Calculated properties

Crystal & Symmetry & System & measured & Theory & Remark & Result \\
\hline
ScAgS2 & P-421m & - & - & r²SCAN & - & formation energy -1.41 eV/atom \\
Cd4ZnS3Se2 & R3m & - & - & r²SCAN & - & volume 25.5 Å³/atom \\
CsHO & Cmc21 & under biaxial strain of -3% in the (001) plane & - & GGA-PBEsol & - & static dielectric constant ε0 11.8 \\
Fe2Pd2Al & R-3m & - & - & EAM (force field) & - & isotropic shear modulus μ (Hill approximation) 36.19 GPa; Hill-averaged Young's modulus 99.71 GPa; elastic stiffness constant C11 217.0 GPa; elastic stiffness constant C12 113.0 GPa; elastic stiffness constant C13 90.77 GPa; elastic stiffness constant C33 202.9 GPa \\
CaAl2Si2O8 & P-3 & - & CaAl2Si2O8 (anorthite, P-1): thermal conductivity 1.67 W/(m K) (bulk average, natural An96, from water-saturated powder, needle probe), thermal conductivity 1.69 W/(m K) (293 K), thermal conductivity 1.68 W/(m K) (average over directions) & GGA-PBEsol & - & lowest zone-center optical phonon frequency (negative if imaginary) 116.5 cm-1; average electronic part of the relative permittivity 2.681; average lattice thermal conductivity at 300 K 8.609 W/(m·K); in-plane (⊥ c) lattice thermal conductivity at 300 K 9.918 W/(m·K); lattice thermal conductivity parallel to c (300 K) 5.990 W/(m·K); direction-averaged lattice contribution to the thermal conductivity at 300 K with every element isotopically pure 8.646 W/(m·K) \\
L10 MnPd & - & under uniaxial strain of +2% in the [001] direction & - & HSE & - & computed energy gap 0.00 eV \\
PtNiGeSi & Pmn21 & - & - & GGA-PBEsol & - & formation energy -0.54 eV/atom \\
BaAuAl2Ge & I4mm & - & - & HSE & without LO-TO splitting & top zone-centre optical mode 284 cm-1 \\
BeHg2Zn2Se5 & I-4m2 & - & - & GGA-PBEsol & - & Debye temperature from elastic constants 220.5 K \\
Cr2CSn & P63/mmc & - & - & rVV10 & - & DOS within ~0.2 eV of EF 0.798 states/eV per atom; spin polarisation near the Fermi level 13.80 %; largest on-site spin moment 0.951 μ_B \\
Na3BiS4 & I-42m & - & - & r²SCAN & - & crystal density 2.841 g/cm3; mean nearest-neighbour distance 2.572 Å; a-axis lattice constant 6.355 Å; lattice constant c 11.76 Å; mean distance between the sodium site and the 4 closest atoms 2.772 Å \\
In2Ga2AlAs5 & I-4m2 & - & - & GGA-PBEsol & - & formation energy -0.28 eV/atom \\
DyRh2PtB & P4/mmm & - & - & PET-OMat-S (machine-learned potential) & - & elastic stiffness constant C44 47.23 GPa; ν_VRH 0.331; isotropic aggregate VP 4.682 km/s; isotropic aggregate VS 2.353 km/s; Debye temperature from elastic constants 317.6 K \\
Sc2Si3 & Fdd2 & - & - & HSE & - & DOS within ~0.2 eV of EF 0.303 states/eV per atom \\
ordered Mg0.5Cd0.5Cu & Fm-3m & - & - & r²SCAN & - & DOS within ~0.2 eV of EF 0.259 states/eV per atom; ⟨vF⟩ 13.06 10⁵ m/s; isotropic shear modulus μ (Hill approximation) 35.56 GPa; Hill-averaged Young's modulus 94.50 GPa; elastic stiffness constant C11 107.2 GPa; elastic stiffness constant C12 84.26 GPa \\
monoclinic tungsten(VI) oxide & P21/c & under uniaxial strain of -3% in the [100] direction & - & PET-OMat-S (machine-learned potential) & doubtful & ΔE vs. the undeformed cell 5.868 meV/atom; uniaxial stress (+ tensile, − compressive) -4.645 GPa \\
Ba4P2O & Cmce & - & - & SG4 & - & volume 30.5 Å³/atom \\
Al6NP4As & P3m1 & - & - & PET-OMAD-S (machine-learned potential) & - & lowest zone-center optical phonon frequency (negative if imaginary) 52.90 cm-1 \\
Zn7Rh & Fm-3m & - & - & PET-OMat-S (machine-learned potential) & - & volume 14.4 Å³/atom \\
Hf2MoPt & P4/mmm & - & - & GGA-PBEsol & - & Debye temperature from elastic constants 277.6 K \\
Cd3Zn2S4Se & R3m & under uniaxial strain of -0.5% in the [11-20] direction & - & MACE-MPA-0 (machine-learned potential) & - & ΔE vs. the undeformed cell 0.096 meV/atom; uniaxial stress (+ tensile, − compressive) -0.252 GPa \\
In3AlP3Sb & Pmm2 & under biaxial strain of +2% in the (100) plane & - & HSE & without LO-TO splitting & top zone-centre optical mode 368 cm-1 \\
KLiCdO2 & P3m1 & - & - & HSE & - & computed smallest valence-to-conduction band gap at the same k-point 2.731 eV \\
ordered In0.25Ga0.75P & P3m1 & under biaxial strain of -3.6% in the (10-10) plane & - & r²SCAN & doubtful & average electronic part of the relative permittivity 9.181; direction-averaged n(0) 3.030 \\